Formula & Space group & Case & Functional & Computed smallest direct gap [eV] & expt. \\
\hline
C & Fd-3m & +3.6% biaxial (001) strain at constant perpendicular cell length & GW (G0W0 from PBE) & 6.533 & unstrained C (diamond, Fd-3m): smallest direct gap = 7.12 eV (natural diamond, onset of direct absorption, optical absorption) \\
AsCa3Sb & Pmm2 & (001) in-plane biaxial strain of -1% & B3LYP & 1.768 & - \\